formula  symmetry  case  functional  theoretical Eg^dir [eV]
orthorhombic BaSi6N8O  Imm2  (001) in-plane biaxial strain of -3.6%, no out-of-plane cell relaxation  DFT-HSE06  5.863